When GaAl2As3 in Immm, orthorhombic is calculated with GGA-PBEsol, the ΔH_f is -0.17 eV/atom.